Simulation summary

Crystal  Symmetry  System  Method  Specific surface energy [J/m²]
MgIBr  P-3m1  (10-11)-oriented surface  r2SCAN+rVV10  0.2